Computed values

| Compound | Symmetry | System | Theory | Volume per atom [Å^3/atom] |
|---|---|---|---|---|
| cubic IrSi2 | Fm-3m | - | GGA-PBEsol | 15 |
| LiLaGeP2 | Pmmm | - | GGA-PBE | 20 |
| TiNbGe2 | Cmmm | at 5 GPa | GGA-PBE | 16 |
| rhombohedral Zn2HfSnO6 | R3 | at 4 gigapascals | PET-OMAD-S (machine-learned potential) | 11 |
| tetragonal ZrAgZnC2 | I-4m2 | at 3 gigapascals | r²SCAN | 18 |
| CuPt-ordered GaAlAs2 | - | ε_[0001] = +0.75%, uniaxial | PET-OMat-S+D3(BJ) (machine-learned potential) | 23 |
| monoclinic CsRbLi4Cl6 | C2/m | -1% biaxial strain parallel to (001) | SevenNet-l3i5 (machine-learned potential) | 24 |
| orthorhombic GeSiO4 | Cmmm | ε_[100] = -2%, uniaxial | revPBE+D3(BJ) | 9 |